According to DFT-HSE06, Ag2CuSiTe4 [I-42m, tetragonal] (under uniaxial strain of +3% in the [001] direction) has an average volume per atom of 29.0 Å³/atom. At the DFT-r2SCAN level, CsScCdI6 [P312, trigonal] shows an average volume per atom of 48.8 Å³/atom. According to PET-OMat-S (machine-learned potential), HfZrSbP [R3m] has an average volume per atom of 21.1 Å³/atom. According to SCAN, ordered Cd0.5Zn0.5S0.25Te0.75 [P3m1, trigonal] has an average volume per atom of 29.1 Å³/atom. At the DFT-PBEsol level, TaAu [Pmmn] shows an average volume per atom of 17.2 Å³/atom. According to HSE12s, HfZrSi2As2 [P4mm] has an average volume per atom of 17.7 Å³/atom. At the SevenNet-0 (machine-learned potential) level, Li2PbSe3 [Imm2, orthorhombic] (remark: doubtful: it relaxed to a cell whose proportions differ from the given one's by over 8%) shows an average volume per atom of 26.3 Å³/atom. At the DFT-r2SCAN level, LuPdSi [P6_3/mmc, hexagonal] shows an average volume per atom of 18.2 Å³/atom. According to DFT-PBEsol, KTaAs2 [I-42d, tetragonal] ((001) biaxial strain, ε = +1.6%) has an average volume per atom of 33.4 Å³/atom. At the DFT (LDA) level, Ru2Ga3 [I4/mmm] shows an average volume per atom of 13.4 Å³/atom. At the PET-OMat-S+D3(BJ) (machine-learned potential) level, Y2In2Se5S [Cm] (-1.5% uniaxial strain along [001]) shows an average volume per atom of 27.6 Å³/atom. At the DFT-PBEsol level, Be3ZnS2Se2 [R3m, rhombohedral] ((0001) biaxial strain, ε = -3%) shows an average volume per atom of 16.0 Å³/atom. According to SevenNet-0 (machine-learned potential), Cr3Al [Fm-3m, cubic] has an average volume per atom of 12.2 Å³/atom. According to DFT-HSE06, K2TiRuO6 [Fm-3m, cubic] has an average volume per atom of 11.5 Å³/atom. According to HISS, Pd5Ag3 [Cmmm] (-0.8% uniaxial strain along [010]) has an average volume per atom of 15.9 Å³/atom. At the DFT-r2SCAN level, LaScIr [P4/nmm, tetragonal] shows an average volume per atom of 23.8 Å³/atom.